Relaxed structures from a DFT study of these cases:
- the reaction Zr(OH)2* + F* + H2O(g) → Zr(OH)3* + HF(g) at a top Zr atom (originally bonded to 6 F; already out on the surface, 6.4 Å from its lattice site) on fluorinated monoclinic ZrO2(-111), with 18.0 F per nm²
- the reaction Zr(OH)3* + F* → Zr vacancy + ZrF(OH)3(g) at a top Zr atom (originally bonded to 6 F; already out on the surface, 6.4 Å from its lattice site) on fluorinated monoclinic ZrO2(-111), with 18.0 F per nm²
- the reaction Zr* + 4 F* → Zr vacancy + ZrF4(g) at a top Zr atom (originally bonded to 6 F; already out on the surface, 6.4 Å from its lattice site) on fluorinated monoclinic ZrO2(-111), with 18.0 F per nm²
- the reaction Zr* + 4 F* + 3 H2O(g) → Zr vacancy + ZrF(OH)3(g) + 3 HF(g) at a top Zr atom (originally bonded to 6 F; already out on the surface, 6.4 Å from its lattice site) on fluorinated monoclinic ZrO2(-111), with 18.0 F per nm²
- a top Zr atom (originally bonded to 6 F; already out on the surface, 6.4 Å from its lattice site) carrying 2 OH (the surface has 2 F fewer) on fluorinated monoclinic ZrO2(-111), with 18.0 F per nm²
- a top Zr atom (originally bonded to 6 F; already out on the surface, 6.4 Å from its lattice site) carrying 3 OH (the surface has 3 F fewer) on fluorinated monoclinic ZrO2(-111), with 18.0 F per nm²

They can include metastable forms and reference structures, such as a clean host or a free molecule. Learned potentials proposed many of the starting structures, and made any amorphous part.

A slab (F45H3O51Zr36), relaxed in r2SCAN+rVV10 with the first 48 atoms held:
135
Lattice="11.9703 0 0 -4.9808 11.1149 0 0 0 30" pbc="T T F"
F 9.416 1.998 6.005
F 3.769 5.708 6.004
F -1.879 9.416 6
F 6.556 1.361 6.582
F 0.907 5.067 6.582
F 7.224 8.771 6.582
F 2.499 2.951 6.812
F 8.819 6.657 6.812
F 3.168 10.36 6.813
F -0.054 2.424 6.918
F 6.268 6.127 6.92
F 0.618 9.832 6.919
F 1.662 0.015 7.116
F 7.983 3.722 7.116
F 2.332 7.427 7.116
F 10.669 0.321 7.457
F 5.018 4.027 7.457
F -0.633 7.733 7.457
Zr 9.733 2.516 7.792
Zr 4.082 6.221 7.793
Zr -1.568 9.925 7.79
O 4.276 0.652 7.855
O -1.375 4.358 7.854
O 4.945 8.062 7.856
Zr 6.382 0.217 8.083
Zr 0.73 3.923 8.081
Zr 7.05 7.628 8.082
Zr 3.832 2.529 8.253
Zr -1.818 6.235 8.253
Zr 4.502 9.94 8.254
F 8.421 0.907 8.529
F 2.77 4.612 8.528
F -2.88 8.319 8.529
Zr 0.496 0.382 8.725
Zr 6.815 4.087 8.724
Zr 1.165 7.793 8.724
F 1.828 2.098 8.913
F 8.149 5.802 8.914
F 2.499 9.507 8.915
O 5.924 2.207 8.965
O 0.273 5.912 8.964
O 6.593 9.617 8.966
O -0.662 2.122 9.224
O 5.658 5.827 9.225
O 0.008 9.533 9.225
O 8.57 3.279 9.473
O 2.92 6.984 9.473
O -2.73 10.69 9.473
O 3.85 2.976 10.195
O -1.801 6.666 10.199
O 4.522 10.367 10.197
O 6.654 0.245 10.512
O 1.006 3.95 10.518
O 7.332 7.637 10.527
O 0.223 0.287 10.84
O 6.546 3.999 10.841
O 0.894 7.702 10.838
Zr 5.536 2.028 11.13
Zr -0.086 5.727 11.121
Zr 6.236 9.424 11.128
O 4.244 0.458 11.288
Zr -0.286 2.362 11.34
O -1.397 4.166 11.309
O 4.932 7.868 11.314
Zr 0.383 9.775 11.342
Zr 6.046 6.059 11.372
Zr 8.609 3.558 11.527
Zr 2.963 7.254 11.541
Zr -2.694 10.951 11.546
O 9.712 1.736 11.562
O 4.08 5.445 11.585
O -1.575 9.14 11.594
Zr 8.423 0.166 11.726
Zr 2.776 3.883 11.758
Zr -2.887 7.568 11.763
O 1.771 1.914 12.028
O 2.443 9.324 12.035
O 8.109 5.594 12.083
O 7.312 1.963 12.364
O 1.677 5.678 12.371
O -3.977 9.365 12.372
O 4.457 2.914 12.683
O -1.173 6.619 12.672
O 5.158 10.346 12.671
O -0.278 2.599 13.415
O 6.094 6.329 13.444
O 0.443 10.105 13.414
O 3.354 7.529 13.638
O 2.675 0.091 13.654
O 8.977 3.726 13.651
O 2.383 3.713 13.915
O -3.238 7.394 13.912
F 0.85 7.555 13.931
O 3.096 11.11 13.891
F 0.192 0.094 13.967
F 6.44 3.806 14.001
Zr 1.495 1.826 14.148
Zr 2.192 9.243 14.16
Zr 7.844 5.472 14.251
F -0.072 4.986 14.351
F 6.239 8.717 14.366
F 5.554 1.388 14.465
Zr 7.665 2.011 14.62
Zr -1.154 7.11 14.598
Zr 5.181 10.806 14.615
Zr 4.434 3.411 14.664
Zr 1.94 5.729 14.777
Zr -3.681 9.391 14.778
O 9.712 1.57 15.026
O 4.011 5.322 14.985
O -1.586 8.992 15.018
Zr -1.408 3.424 15.121
Zr 4.913 7.13 15.088
Zr -0.735 10.841 15.1
F 3.258 1.878 15.439
F 3.989 9.323 15.427
O -2.301 5.641 15.522
O 0.352 2.333 15.795
F 6.648 5.952 15.814
F 1.036 9.66 15.767
O 8.223 3.634 15.869
F 2.68 7.282 15.916
F 0.196 6.681 16.047
F -2.944 10.9 15.962
F 6.473 10.393 16.085
F 7.37 1.062 16.257
F 5.49 3.216 16.281
F 1.809 4.614 16.327
F 8.101 8.272 16.305
H -2.275 5.483 16.48
H 0.614 2.464 16.714
H 7.899 3.584 16.779
F 4.498 0.172 16.92
F 5.157 7.604 16.905
F -1.262 3.864 17.016

A slab (F45H3O51Zr36), relaxed in r2SCAN+rVV10 with the first 48 atoms held:
135
Lattice="11.9703 0 0 -4.9808 11.1149 0 0 0 30" pbc="T T F"
F 9.416 1.998 6.005
F 3.769 5.708 6.004
F -1.879 9.416 6
F 6.556 1.361 6.582
F 0.907 5.067 6.582
F 7.224 8.771 6.582
F 2.499 2.951 6.812
F 8.819 6.657 6.812
F 3.168 10.36 6.813
F -0.054 2.424 6.918
F 6.268 6.127 6.92
F 0.618 9.832 6.919
F 1.662 0.015 7.116
F 7.983 3.722 7.116
F 2.332 7.427 7.116
F 10.669 0.321 7.457
F 5.018 4.027 7.457
F -0.633 7.733 7.457
Zr 9.733 2.516 7.792
Zr 4.082 6.221 7.793
Zr -1.568 9.925 7.79
O 4.276 0.652 7.855
O -1.375 4.358 7.854
O 4.945 8.062 7.856
Zr 6.382 0.217 8.083
Zr 0.73 3.923 8.081
Zr 7.05 7.628 8.082
Zr 3.832 2.529 8.253
Zr -1.818 6.235 8.253
Zr 4.502 9.94 8.254
F 8.421 0.907 8.529
F 2.77 4.612 8.528
F -2.88 8.319 8.529
Zr 0.496 0.382 8.725
Zr 6.815 4.087 8.724
Zr 1.165 7.793 8.724
F 1.828 2.098 8.913
F 8.149 5.802 8.914
F 2.499 9.507 8.915
O 5.924 2.207 8.965
O 0.273 5.912 8.964
O 6.593 9.617 8.966
O -0.662 2.122 9.224
O 5.658 5.827 9.225
O 0.008 9.533 9.225
O 8.57 3.279 9.473
O 2.92 6.984 9.473
O -2.73 10.69 9.473
O 3.85 2.975 10.195
O -1.8 6.663 10.197
O 4.522 10.371 10.199
O 6.656 0.247 10.519
O 1.008 3.944 10.518
O 7.332 7.642 10.529
O 0.225 0.287 10.841
O 6.546 4 10.841
O 0.893 7.702 10.838
Zr 5.541 2.028 11.129
Zr -0.08 5.724 11.118
Zr 6.223 9.432 11.14
O 4.243 0.46 11.286
Zr -0.287 2.36 11.341
O -1.393 4.165 11.311
O 4.926 7.868 11.305
Zr 0.384 9.776 11.341
Zr 6.046 6.065 11.375
Zr 8.609 3.562 11.528
Zr 2.963 7.252 11.543
Zr -2.691 10.953 11.537
O 9.713 1.74 11.561
O 4.084 5.442 11.596
O -1.579 9.139 11.59
Zr 8.434 0.167 11.74
Zr 2.777 3.878 11.76
Zr -2.885 7.562 11.75
O 1.772 1.907 12.038
O 2.443 9.324 12.032
O 8.104 5.599 12.079
O 7.314 1.969 12.368
O 1.679 5.672 12.369
O -3.981 9.366 12.383
O 4.453 2.907 12.681
O -1.166 6.615 12.664
O 5.161 10.345 12.686
O -0.28 2.581 13.419
O 6.112 6.387 13.446
O 0.436 10.106 13.408
O 8.975 3.748 13.649
O 3.35 7.53 13.639
O 2.66 0.062 13.655
O 8.061 0.001 13.9
O 2.379 3.703 13.918
O -3.217 7.393 13.903
F 0.856 7.551 13.928
F 6.425 3.834 13.979
F 0.178 0.068 14.07
Zr 2.186 9.245 14.149
Zr 1.483 1.813 14.159
F -0.069 4.982 14.343
Zr 7.84 5.484 14.257
F 5.547 1.386 14.458
F 6.244 8.783 14.467
Zr 7.648 2.033 14.622
Zr -1.138 7.096 14.591
Zr 4.427 3.41 14.656
Zr -3.622 9.387 14.696
Zr 5.143 10.821 14.671
Zr 1.952 5.722 14.776
O 9.68 1.607 15.012
O 4.027 5.325 14.959
O -1.554 8.984 15.011
Zr -1.414 3.433 15.12
Zr 4.912 7.148 15.1
Zr -0.729 10.843 15.11
F 3.261 1.862 15.431
F 3.949 9.306 15.431
O -2.301 5.652 15.528
O 0.349 2.355 15.797
F 6.647 5.971 15.818
F 1.038 9.67 15.765
O 8.19 3.672 15.857
F 2.689 7.256 15.928
F -2.966 10.891 15.95
F 0.21 6.665 16.042
F 7.362 1.076 16.257
F 5.501 3.208 16.264
F 1.837 4.605 16.325
F 8.073 8.352 16.273
F 6.218 10.567 16.267
H -2.269 5.482 16.485
H 0.591 2.449 16.726
H 7.849 3.637 16.761
F 4.489 0.162 16.932
F 5.135 7.587 16.926
F -1.288 3.863 17.018

A slab (F45H3O51Zr36), relaxed in r2SCAN+rVV10 with the first 48 atoms held:
135
Lattice="11.9703 0 0 -4.9808 11.1149 0 0 0 30" pbc="T T F"
F 9.416 1.998 6.005
F 3.769 5.708 6.004
F -1.879 9.416 6
F 6.556 1.361 6.582
F 0.907 5.067 6.582
F 7.224 8.771 6.582
F 2.499 2.951 6.812
F 8.819 6.657 6.812
F 3.168 10.36 6.813
F -0.054 2.424 6.918
F 6.268 6.127 6.92
F 0.618 9.832 6.919
F 1.662 0.015 7.116
F 7.983 3.722 7.116
F 2.332 7.427 7.116
F 10.669 0.321 7.457
F 5.018 4.027 7.457
F -0.633 7.733 7.457
Zr 9.733 2.516 7.792
Zr 4.082 6.221 7.793
Zr -1.568 9.925 7.79
O 4.276 0.652 7.855
O -1.375 4.358 7.854
O 4.945 8.062 7.856
Zr 6.382 0.217 8.083
Zr 0.73 3.923 8.081
Zr 7.05 7.628 8.082
Zr 3.832 2.529 8.253
Zr -1.818 6.235 8.253
Zr 4.502 9.94 8.254
F 8.421 0.907 8.529
F 2.77 4.612 8.528
F -2.88 8.319 8.529
Zr 0.496 0.382 8.725
Zr 6.815 4.087 8.724
Zr 1.165 7.793 8.724
F 1.828 2.098 8.913
F 8.149 5.802 8.914
F 2.499 9.507 8.915
O 5.924 2.207 8.965
O 0.273 5.912 8.964
O 6.593 9.617 8.966
O -0.662 2.122 9.224
O 5.658 5.827 9.225
O 0.008 9.533 9.225
O 8.57 3.279 9.473
O 2.92 6.984 9.473
O -2.73 10.69 9.473
O 3.849 2.963 10.202
O -1.802 6.667 10.191
O 4.52 10.372 10.2
O 6.654 0.243 10.52
O 0.998 3.935 10.502
O 7.324 7.649 10.513
O 0.224 0.286 10.841
O 6.543 3.99 10.842
O 0.892 7.699 10.835
Zr 5.553 2.023 11.131
Zr -0.087 5.73 11.097
Zr 6.223 9.425 11.126
O 4.251 0.462 11.323
Zr -0.285 2.353 11.338
O -1.392 4.167 11.342
Zr 6.035 6.063 11.34
O 4.919 7.866 11.31
Zr 0.385 9.77 11.341
Zr 2.953 7.237 11.549
Zr -2.694 10.951 11.548
O 9.718 1.734 11.566
Zr 8.611 3.54 11.557
O 4.068 5.436 11.568
O -1.582 9.145 11.56
Zr -2.88 7.584 11.743
Zr 8.417 0.171 11.752
Zr 2.766 3.88 11.758
O 1.777 1.906 12.043
O 8.098 5.608 12.031
O 2.447 9.309 12.035
O 1.653 5.649 12.345
O 7.319 1.96 12.378
O -3.981 9.365 12.37
O 4.469 2.939 12.69
O -1.169 6.632 12.661
O 5.146 10.339 12.681
O -0.259 2.639 13.414
O 6.057 6.319 13.411
O 0.414 10.009 13.409
H -0.023 4.389 13.597
O 2.659 0.06 13.672
O 8.966 3.792 13.698
O 3.344 7.491 13.657
O 2.386 3.7 13.931
O -3.238 7.387 13.881
O 3.062 11.091 13.895
F 0.176 0.1 13.966
F 6.489 3.797 14
F 0.858 7.49 14.004
Zr 1.493 1.814 14.169
Zr 7.833 5.519 14.154
Zr 2.181 9.208 14.153
F 5.534 1.267 14.354
O -0.109 4.937 14.404
F 6.237 8.687 14.36
Zr 4.479 3.365 14.64
Zr -1.162 7.008 14.614
Zr 5.163 10.782 14.625
Zr 7.587 1.954 14.777
Zr -3.685 9.372 14.774
Zr 1.918 5.661 14.9
O 9.686 1.545 14.986
O -1.587 8.917 15.023
O 4.045 5.245 15.052
Zr 4.906 7.085 15.09
Zr -0.744 10.764 15.101
Zr -1.469 3.413 15.263
F 3.279 1.871 15.444
F 3.976 9.287 15.426
O -2.412 5.583 15.583
O 0.323 2.273 15.815
F 6.662 5.87 15.771
F 1.019 9.586 15.767
F 2.73 7.2 15.986
F -2.916 10.848 15.983
F 5.797 2.922 16.085
F 8.37 3.375 16.052
F 0.188 6.608 16.103
F 6.492 10.364 16.072
F 7.411 0.795 16.273
F 8.098 8.22 16.28
F 1.851 4.533 16.432
H 9.396 5.62 16.539
H 0.595 2.361 16.737
F 4.539 0.174 16.892
F 5.234 7.603 16.88
F -1.227 3.831 17.122

A slab (F45H3O51Zr36), relaxed in r2SCAN+rVV10 with the first 48 atoms held:
135
Lattice="11.9703 0 0 -4.9808 11.1149 0 0 0 30" pbc="T T F"
F 9.416 1.998 6.005
F 3.769 5.708 6.004
F -1.879 9.416 6
F 6.556 1.361 6.582
F 0.907 5.067 6.582
F 7.224 8.771 6.582
F 2.499 2.951 6.812
F 8.819 6.657 6.812
F 3.168 10.36 6.813
F -0.054 2.424 6.918
F 6.268 6.127 6.92
F 0.618 9.832 6.919
F 1.662 0.015 7.116
F 7.983 3.722 7.116
F 2.332 7.427 7.116
F 10.669 0.321 7.457
F 5.018 4.027 7.457
F -0.633 7.733 7.457
Zr 9.733 2.516 7.792
Zr 4.082 6.221 7.793
Zr -1.568 9.925 7.79
O 4.276 0.652 7.855
O -1.375 4.358 7.854
O 4.945 8.062 7.856
Zr 6.382 0.217 8.083
Zr 0.73 3.923 8.081
Zr 7.05 7.628 8.082
Zr 3.832 2.529 8.253
Zr -1.818 6.235 8.253
Zr 4.502 9.94 8.254
F 8.421 0.907 8.529
F 2.77 4.612 8.528
F -2.88 8.319 8.529
Zr 0.496 0.382 8.725
Zr 6.815 4.087 8.724
Zr 1.165 7.793 8.724
F 1.828 2.098 8.913
F 8.149 5.802 8.914
F 2.499 9.507 8.915
O 5.924 2.207 8.965
O 0.273 5.912 8.964
O 6.593 9.617 8.966
O -0.662 2.122 9.224
O 5.658 5.827 9.225
O 0.008 9.533 9.225
O 8.57 3.279 9.473
O 2.92 6.984 9.473
O -2.73 10.69 9.473
O 3.85 2.962 10.202
O -1.802 6.663 10.189
O 4.518 10.376 10.203
O 6.658 0.247 10.53
O 1.002 3.929 10.503
O 7.322 7.655 10.515
O 0.225 0.286 10.842
O 6.542 3.99 10.843
O 0.891 7.697 10.836
Zr 5.559 2.024 11.132
Zr -0.08 5.726 11.095
Zr 6.207 9.435 11.142
O 4.25 0.463 11.32
Zr -0.286 2.349 11.337
O -1.387 4.166 11.344
Zr 6.034 6.069 11.343
O 4.912 7.866 11.299
Zr 0.387 9.772 11.341
Zr -2.69 10.953 11.538
O 9.716 1.74 11.561
Zr 8.61 3.547 11.56
O 4.073 5.433 11.581
Zr 2.953 7.235 11.552
O -1.587 9.144 11.557
Zr -2.88 7.576 11.726
Zr 8.431 0.171 11.769
Zr 2.767 3.872 11.76
O 8.09 5.615 12.029
O 2.445 9.308 12.031
O 1.778 1.898 12.053
O 1.654 5.64 12.347
O 7.322 1.968 12.392
O -3.986 9.366 12.383
O 4.466 2.932 12.689
O -1.163 6.626 12.65
O 5.155 10.343 12.699
O -0.264 2.61 13.416
O 6.079 6.39 13.415
O 0.405 10.012 13.403
H -0.029 4.384 13.587
O 2.641 0.032 13.671
O 8.967 3.827 13.688
O 3.336 7.489 13.656
O 2.38 3.685 13.935
O -3.215 7.384 13.87
O 3.041 11.09 13.905
F 6.469 3.829 13.987
F 0.859 7.484 13.998
F 0.162 0.057 14.113
Zr 2.169 9.206 14.142
Zr 1.473 1.798 14.181
Zr 7.827 5.531 14.164
F 5.52 1.265 14.351
O -0.111 4.928 14.395
F 6.24 8.771 14.486
Zr 4.463 3.364 14.636
Zr -1.148 6.994 14.604
Zr -3.616 9.363 14.681
Zr 5.109 10.801 14.696
Zr 7.566 1.974 14.771
Zr 1.926 5.654 14.891
O 9.643 1.593 14.951
O 4.057 5.252 15.019
O -1.554 8.908 15.011
Zr 4.903 7.106 15.105
Zr -0.74 10.769 15.115
Zr -1.484 3.426 15.269
F 3.275 1.852 15.438
F 3.925 9.261 15.431
O -2.412 5.601 15.592
O 0.312 2.301 15.819
F 6.658 5.89 15.778
F 1.016 9.598 15.765
F 8.332 3.424 16.029
F 2.729 7.175 15.993
F -2.935 10.832 15.971
F 5.79 2.922 16.074
F 0.198 6.589 16.096
F 7.412 0.813 16.271
F 8.068 8.313 16.25
F 6.148 10.583 16.313
F 1.879 4.524 16.424
H 9.402 5.63 16.549
H 0.558 2.34 16.751
F 4.53 0.169 16.909
F 5.197 7.575 16.91
F -1.273 3.822 17.135

A slab (F45H3O51Zr36), relaxed in r2SCAN+rVV10 with the first 48 atoms held:
135
Lattice="11.9703 0 0 -4.9808 11.1149 0 0 0 30" pbc="T T F"
F 9.416 1.998 6.005
F 3.769 5.708 6.004
F -1.879 9.416 6
F 6.556 1.361 6.582
F 0.907 5.067 6.582
F 7.224 8.771 6.582
F 2.499 2.951 6.812
F 8.819 6.657 6.812
F 3.168 10.36 6.813
F -0.054 2.424 6.918
F 6.268 6.127 6.92
F 0.618 9.832 6.919
F 1.662 0.015 7.116
F 7.983 3.722 7.116
F 2.332 7.427 7.116
F 10.669 0.321 7.457
F 5.018 4.027 7.457
F -0.633 7.733 7.457
Zr 9.733 2.516 7.792
Zr 4.082 6.221 7.793
Zr -1.568 9.925 7.79
O 4.276 0.652 7.855
O -1.375 4.358 7.854
O 4.945 8.062 7.856
Zr 6.382 0.217 8.083
Zr 0.73 3.923 8.081
Zr 7.05 7.628 8.082
Zr 3.832 2.529 8.253
Zr -1.818 6.235 8.253
Zr 4.502 9.94 8.254
F 8.421 0.907 8.529
F 2.77 4.612 8.528
F -2.88 8.319 8.529
Zr 0.496 0.382 8.725
Zr 6.815 4.087 8.724
Zr 1.165 7.793 8.724
F 1.828 2.098 8.913
F 8.149 5.802 8.914
F 2.499 9.507 8.915
O 5.924 2.207 8.965
O 0.273 5.912 8.964
O 6.593 9.617 8.966
O -0.662 2.122 9.224
O 5.658 5.827 9.225
O 0.008 9.533 9.225
O 8.57 3.279 9.473
O 2.92 6.984 9.473
O -2.73 10.69 9.473
O 3.845 2.977 10.207
O -1.815 6.66 10.194
O 4.532 10.395 10.201
O 6.669 0.263 10.531
O 0.98 3.882 10.506
O 7.362 7.641 10.551
O 0.239 0.309 10.828
O 6.558 3.993 10.828
O 0.876 7.731 10.824
Zr 5.538 2.022 11.126
Zr -0.073 5.725 11.121
O 4.227 0.46 11.241
O 4.934 7.86 11.212
Zr 6.221 9.425 11.153
Zr -0.281 2.35 11.279
Zr 0.387 9.787 11.338
O -1.399 4.145 11.366
Zr 6.043 6.073 11.357
Zr 8.613 3.557 11.488
Zr 2.954 7.248 11.549
Zr -2.69 10.962 11.543
O 9.72 1.757 11.588
O 4.13 5.42 11.645
O -1.571 9.155 11.618
Zr 8.458 0.141 11.767
Zr 2.783 3.893 11.806
Zr -2.868 7.581 11.777
O 2.416 9.346 12.028
O 1.738 1.901 12.145
O 8.095 5.572 12.119
O 1.71 5.675 12.143
O 7.339 1.985 12.394
O -3.985 9.412 12.393
O -1.196 6.586 12.649
O 4.486 2.818 12.7
O 5.216 10.338 12.7
F -0.295 2.515 13.401
O 6.058 6.482 13.433
O 0.498 10.321 13.408
O 3.48 7.674 13.546
O 2.696 0.015 13.696
F 8.916 3.709 13.717
O 8.144 0.026 13.911
O 2.46 3.733 13.942
O -3.209 7.444 13.911
F 0.761 7.708 13.877
Zr 2.202 9.195 14.149
Zr 1.474 1.758 14.242
O 6.527 3.864 14.217
F 0.128 5.119 14.244
Zr 7.706 5.559 14.228
O 0.245 0.141 14.592
Zr 7.685 2.029 14.552
Zr 4.612 3.389 14.641
Zr -1.115 6.936 14.603
F 6.246 8.858 14.722
Zr -3.498 9.441 14.694
Zr 5.252 10.812 14.75
F 9.747 1.703 14.927
O -1.406 8.909 14.95
O 5.778 1.51 15.085
Zr 4.771 7.118 15.096
Zr -0.628 10.836 15.071
O 3.983 5.251 15.169
F 3.325 1.793 15.336
F -2.474 5.578 15.422
F 3.908 9.255 15.43
Zr 1.818 5.166 15.459
F 2.462 7.141 15.707
F 0.938 3.025 15.76
F 6.659 6.176 15.839
F 1.052 9.679 15.79
F -2.546 10.774 16.123
F 0.122 6.409 16.206
F 7.634 3.129 16.386
F -3.821 8.558 16.357
O 7.748 0.685 16.512
F 5.35 10.932 16.698
O 4.96 3.316 16.844
H 8.609 0.503 16.932
F 4.799 7.423 16.982
O 4.744 0.313 17.198
F 2.221 4.677 17.243
Zr 6.218 1.752 17.341
H 4.676 4.082 17.357
H 3.961 0.211 17.751
F 6.507 1.954 19.202
